Calculated properties

At the r²SCAN level, an In atom (bonded to 6 O at 2.13 to 2.35 Å) (the lower in coupling of 2 such) in amorphous In-Zn-O with In:Zn = 2:1 (defect-free, melt-quenched sample 3) (remark: such values missed their lab check, which had only other elements; a learned potential made the glass) shows a ¹¹⁵In C_Q of -180 MHz and a quadrupolar asymmetry of 0.85. According to LAK on r2SCAN geometries, an In atom (bonded to 6 O; 3.72 Å from the defect) at an O vacancy (charge +2; the missing O was bonded to 3 In; nearest metals In at 2.3 Å, In at 2.5 Å, In at 2.8 Å, In at 3.2 Å and In at 3.2 Å) in amorphous In-Zn-O with In:Zn = 5:1 (remark: such values missed their lab check, which had only other elements; a learned potential made the glass) has a ¹¹⁵In C_Q of -153 MHz. At the HSE06 on r2SCAN geometries level, an In atom (bonded to 6 O at 2.08 to 2.26 Å) in amorphous In-Ga-Zn oxide (In:Ga:Zn = 10:1:1) (defect-free, quenched sample 5) (remark: such values missed their lab check, which had only other elements; a learned potential made the glass) shows a ¹¹⁵In C_Q of -195 MHz. According to r²SCAN, an In atom (neighbours O at 2.08, 2.10, 2.16 and 2.20 Å; H at 1.88 Å; nearest metal In at 3.23 Å; 1.88 Å from the defect) at an O vacancy holding one H (charge +1; as H on metal; the missing O was bonded to 3 In; nearest metals In at 2.1 Å, In at 2.2 Å, In at 2.3 Å, In at 3.1 Å and In at 3.2 Å) in a-In2O3 (remark: such values missed their lab check, which had only other elements; a learned potential made the glass) has a ¹¹⁵In C_Q of 265 MHz and a quadrupolar asymmetry of 0.31. According to r²SCAN, an In atom (bonded to 5 O; 3.21 Å from the defect) at an O vacancy holding one H (charge +1; as H on metal; the missing O was bonded to 3 In; nearest metals In at 2.0 Å, In at 2.5 Å, In at 3.2 Å, In at 3.3 Å and Ga at 3.5 Å) in amorphous InGaZnO_x (In/Ga/Zn molar ratio 3/2/1) (remark: such values missed their lab check, which had only other elements; a learned potential made the glass) has a ¹¹⁵In C_Q of 428 MHz and a quadrupolar asymmetry of 0.36. According to HSE06 on r2SCAN geometries, an In atom (bonded to 7 O; 3.75 Å from the defect) at interstitial H (charge -1; as a hydroxyl; nearest metals Ga at 2.3 Å, In at 2.4 Å, In at 2.5 Å, In at 2.7 Å and In at 2.8 Å) in amorphous In-Ga-O with In:Ga = 2:1 (remark: such values missed their lab check, which had only other elements; a learned potential made the glass; it may ionize in a larger cell; metals trap two of the electrons, and in HSE06 such forms are almost never as stable as charge +1) has a ¹¹⁵In C_Q of -199 MHz. According to HSE06 on r2SCAN geometries, an In atom (bonded to 6 O; 3.75 Å from the defect) at an O vacancy with one H 3.5 Å away (charge -1; as H on metal; the missing O was bonded to 3 In and 1 Ga; the metals nearest to the vacant site are In at 1.6 Å, In at 1.8 Å, In at 2.2 Å, Zn at 3.5 Å and Ga at 3.6 Å) in a-InGaZnO4 (remark: such values missed their lab check, which had only other elements; a learned potential made the glass; metals trap two of the electrons, and in HSE06 such forms are almost never as stable as charge +1; the sign means little, as η is near 1) has a ¹¹⁵In C_Q of 95 MHz. According to HSE06 on r2SCAN geometries, an In atom (bonded to 5 O; 3.43 Å from the defect) at two interstitial H from a split H2 (charge 0; as one H on metal and a hydroxyl; the metals nearest to either H are In at 1.9 Å, In at 2.4 Å, Ga at 2.4 Å, In at 2.5 Å and In at 2.9 Å) in amorphous In-Ga-O with In:Ga = 3:1 (remark: such values missed their lab check, which had only other elements; a learned potential made the glass; the sign means little, as η is near 1) has a ¹¹⁵In C_Q of 135 MHz. At the HSE06 on r2SCAN geometries level, an In atom (bonded to 6 O at 2.13 to 2.35 Å) (the higher in coupling of 2 such) in amorphous InGaZnO_x (In/Ga/Zn molar ratio 4/1/1) (defect-free, melt-quenched sample 5) (remark: such values missed their lab check, which had only other elements; a learned potential made the glass) shows a ¹¹⁵In C_Q of 256 MHz. At the r²SCAN level, an In atom (bonded to 6 O; 3.95 Å from the defect) at an O vacancy holding two H (charge 0; as two H on metals; the missing O was bonded to 1 In and 2 Ga; nearest metals Ga at 2.0 Å, Ga at 2.2 Å, In at 2.7 Å, In at 3.4 Å and In at 3.6 Å) in amorphous InGaZnO_x (In/Ga/Zn molar ratio 3/1/1) (remark: such values missed their lab check, which had only other elements; a learned potential made the glass) shows a ¹¹⁵In C_Q of 164 MHz and a quadrupolar asymmetry of 0.85. At the LAK on r2SCAN geometries level, an In atom (bonded to 5 O and 1 H; to 6 O without the defect; 2.12 Å from the defect) at an O vacancy holding one H (charge -1; as H on metal; the missing O was bonded to 1 In and 3 Zn; nearest metals Zn at 2.0 Å, Zn at 2.2 Å, In at 2.2 Å, Zn at 2.4 Å and Zn at 3.2 Å) in amorphous InGaZnO_x (In/Ga/Zn molar ratio 2/1/3) (remark: such values missed their lab check, which had only other elements; a learned potential made the glass; it may ionize in a larger cell; metals trap two of the electrons, and in HSE06 such forms are almost never as stable as charge +1) shows a ¹¹⁵In C_Q of -174 MHz. At the r²SCAN level, an In atom (bonded to 5 O at 2.11 to 2.18 Å) in amorphous In-Ga-O with In:Ga = 1:2 (defect-free, melt-quenched sample 8) (remark: such values missed their lab check, which had only other elements; a learned potential made the glass) shows a ¹¹⁵In C_Q of 261 MHz and a quadrupolar asymmetry of 0.54. According to LAK on r2SCAN geometries, an In atom (bonded to 5 O; 2.59 Å from the defect) at interstitial H (charge -1; as a hydroxyl; nearest metals Zn at 2.5 Å, In at 2.6 Å, In at 2.8 Å, Zn at 2.8 Å and In at 3.5 Å) in amorphous In-Zn-O with In:Zn = 1:1 (remark: such values missed their lab check, which had only other elements; a learned potential made the glass; it may ionize in a larger cell; metals trap two of the electrons, and in HSE06 such forms are almost never as stable as charge +1; includes a lasting rearrangement of the glass; the sign means little, as η is near 1) has a ¹¹⁵In C_Q of 200 MHz. At the r²SCAN level, an In atom (bonded to 5 O and 1 H; to 5 O without the defect; 1.94 Å from the defect) at an O vacancy holding one H (charge +1; as H on metal; the missing O was bonded to 2 In and 2 Zn; nearest metals Zn at 1.9 Å, In at 2.0 Å, Zn at 2.3 Å, In at 2.4 Å and Zn at 3.3 Å) in amorphous In-Zn oxide (In:Zn = 1:2) (remark: such values missed their lab check, which had only other elements; a learned potential made the glass) shows a ¹¹⁵In C_Q of 239 MHz and a quadrupolar asymmetry of 0.69. According to r²SCAN, an In atom (neighbours O at 2.07, 2.16, 2.21 and 2.52 Å; H at 1.76 Å; nearest metal Ga at 3.08 Å; 1.76 Å from the defect) at an O vacancy holding one H (charge +1; as H on metal; the missing O was bonded to 2 In and 1 Zn; nearest metals In at 2.1 Å, Zn at 2.5 Å, Zn at 2.6 Å, In at 2.7 Å and Zn at 3.2 Å) in amorphous InGaZnO_x (In/Ga/Zn molar ratio 2/1/2) (remark: such values missed their lab check, which had only other elements; a learned potential made the glass) has a ¹¹⁵In C_Q of -388 MHz and a quadrupolar asymmetry of 0.15.